- tetragonal Ag2Au8VNb (P4/mmm, No. 123): DFT (PBEsol) N(E) within ~0.4 eV of EF 0.531 states/eV per atom
- trigonal W3VS7Te (P3m1, No. 156): HSE06+D3(BJ) N(E) within ~0.4 eV of EF 0.059 states/eV per atom, DOS spin polarization near EF -10.84 %, maximum local spin moment 1.053 μ_B
- tetragonal NiSr2O3F (P4/nmm, No. 129): r2SCAN meta-GGA N(E) within ~0.4 eV of EF 0.227 states/eV per atom, DOS spin polarization near EF 52.97 %, G_VRH 56.87 GPa, Hill-averaged Young's modulus 146.2 GPa, single-crystal elastic constant C11 199.0 GPa, single-crystal elastic constant C12 75.78 GPa
- monoclinic Pd8Si2Bi (C2/m, No. 12): r2SCAN meta-GGA N(E) within ~0.4 eV of EF 0.372 states/eV per atom